First-principles data

Calculations on the hexagonal TcRe₃ (112̄0) surface (P6₃/mmc, no. 194) with DFT (r2SCAN) yield a surface energy of 3.17 J/m2.
With DFT (r2SCAN), we obtain for the cubic Rh₂TiSc (110) surface (Fm3̄m, no. 225) a surface energy of 1.54 J/m2.